Calculated properties

Formula  Space group  Case  Functional  Remark  Result
ordered Mg<sub>0.5</sub>Zn<sub>0.5</sub>S  Pna2<sub>1</sub>, #33  -  r2SCAN meta-GGA  -  electronic permittivity by r2SCAN 4.49
Na2Sc24Sb6N21  C2/m  -  r2SCAN meta-GGA  -  density 4.75 g/cm³; energy above competing phases 48 meV/atom; cohesive energy 5.89 eV/atom; states at Fermi level 0.14 per eV per atom
Ta<sub>11</sub>WB<sub>6</sub>  Cm, #8  -  r2SCAN meta-GGA  -  bulk modulus 265 GPa
GaMo<sub>3</sub>Se<sub>3</sub>  P-3, #147  -  r2SCAN meta-GGA  -  density 6.53 g/cm³; energy above competing phases 114 meV/atom; cohesive energy 4.35 eV/atom; states at Fermi level 0.01 per eV per atom
Mo2ReIr2B3  R3m  -  r2SCAN meta-GGA  -  density 13.40 g/cm³; cohesive energy 6.56 eV/atom; states at Fermi level 0.656 per eV per atom
KCu2AsS4  P3121  -  HSE06 hybrid DFT  -  theoretical least direct gap 2.12 eV; theoretical band gap with spin-orbit coupling 2.07 eV; density 3.58 g/cm³; energy above competing phases 16 meV/atom
VO[BO<sub>2</sub>(OH)<sub>2</sub>](011) surface  P-1, #2  -  r2SCAN+U+rVV10  -  surface energy 0.38 J/m²
ZrRuB(311) surface  Pmma, #51  -  r2SCAN meta-GGA  -  work function 4.02 eV
BaLa24As23  I4/mmm  -  r2SCAN+rVV10  -  magnetic moment 0.00 μB per atom
Zn<sub>3</sub>Ge<sub>5</sub>Re<sub>4</sub>O<sub>6</sub>N<sub>10</sub>(11-20) surface  R3m, #160  -  r2SCAN meta-GGA  -  ionization energy 5.34 eV
HfGe<sub>2</sub> (hafnium digermanide)  I4<sub>1</sub>/amd, #141  (116) slab  RPBE  on (116), next to Ge and Hf  barrier to splitting gaseous H2 in RPBE 0.38 eV; barrier to splitting adsorbed H2 in RPBE 0.60 eV; transition-state energy for splitting H2 in RPBE 0.38 eV; energy of H2's fragments side by side in RPBE 0.15 eV
Hf<sub>4</sub>N<sub>5</sub>(0001) surface  R-3m, #166  -  r2SCAN meta-GGA  on (0001), O next to Hf, H to N  energy of H2O's fragments side by side in r2SCAN -1.48 eV
Cs<sub>2</sub>ZnTe<sub>2</sub>  P4<sub>2</sub>/mcm, #132  -  DFT (PBEsol)  -  magnetic moment 0.00 μB per atom
LiCuAl  P-3m1, #164  -  r2SCAN meta-GGA  -  bulk modulus 83 GPa
NaLi6Pb8Cl24  C2  -  HSEsol  -  volume 27.4 Å³ per atom
ZnBeTe<sub>2</sub>(110) surface  I-42d, #122  -  the study of adsorption in HSE06 (starting from r2SCAN's structures)  -  adsorption energy of CO by HSE06 -0.67 eV
Ag2SnF6  P-31m  -  r2SCAN+rVV10, without spin-orbit coupling, over all directions  -  electron effective mass 0.48 electron masses
ZrSiS (zirconium silicon sulfide)  P4/nmm, #129  (001) slab  DFT (PBEsol)  -  work function 4.69 eV
CrCo<sub>4</sub>GeB<sub>2</sub>  I4/mcm, #140  -  r2SCAN meta-GGA  -  formation energy -0.10 eV per atom
LaHgBi2  P4/mmm  -  r2SCAN+rVV10  -  formation energy -0.65 eV per atom
Mg3Si4O10(O2)  Cc  (100) surface  r2SCAN+rVV10  may be polar  surface energy 1.68 J/m²
Sr<sub>3</sub>Zn<sub>2</sub>As<sub>2</sub>S<sub>2</sub>  C2/c, #15  -  r2SCAN+rVV10  -  volume 24.8 Å³ per atom
KLiO  P4/nmm, #129  -  r2SCAN+rVV10  -  magnetic moment 0.00 μB per atom
Sr<sub>4</sub>Ti<sub>3</sub>GeO<sub>12</sub>  P4/m, #83  -  r2SCAN meta-GGA  -  volume 11.7 Å³ per atom